Crystal  Functional  Remark  Hf-N bond length within the adsorbate [Å]
Hf(HF)NF on Hf/N-terminated HfN(100)  rev-vdW-DF2  some starts fell apart, so it may be short-lived  1.90